atomic H coadsorbed with Cp on Mo(110) (Cp preadsorbed at 1.7 per nm²), 1.75 nm² cell; rev-vdW-DF2 (remark: this method missed its lab check on clean surfaces); formation energy w.r.t. H2 gas: -0.68 eV